Computed values

Sc-doped wurtzite AlN with Sc on 37.5% of cation sites, stress-free, one quasi-random Al30Sc18N48 cell, uniform polarization reversal through the layered hexagonal structure / LDA (remark: not checked against measurements) / energy of the polarization-reversed state with respect to the starting state, for a fixed dopant arrangement: -0.5 meV per formula unit
oxygen-deficient ferroelectric o-phase ZrO₂ (Pca2_1), uncompensated, O-site vacancy fraction 3.12%, stress-free, Zr32O62 cell, uniform polarization reversal with the polar and spacer layers swapping roles / LDA (remark: not checked against measurements; an electronic state is unsure) / energy of the polarization-reversed state with respect to the starting state, for a fixed dopant arrangement: 11.3 meV per formula unit
o-HfO₂ (Pca21) with 6.25 cation % Al filled layer by layer into adjacent cation planes stacked along [001] and compensating vacancies at 1.56% of the O positions, stress-free, Hf30Al2O63 cell, uniform polarization reversal with the polar and spacer layers swapping roles / GGA-PBEsol (remark: not checked against measurements) / energy of the polarization-reversed state with respect to the starting state, for a fixed dopant arrangement: 26.5 meV per formula unit / P_sp (half the switching charge along c): 47.9 μC/cm²
polar orthorhombic (Pca21) Hf₀.₅Zr₀.₅O₂ with Ge on 6.25% of the cation sites, (111) film at 0% biaxial strain, one quasi-random Hf15Zr15Ge2O64 cell, uniform polarization reversal with the polar and spacer layers swapping roles / r²SCAN (remark: not checked against measurements) / energy of the polarization-reversed state with respect to the starting state, for a fixed dopant arrangement: 0.0 meV per formula unit / P_sp (half the switching charge along c): 41.4 μC/cm²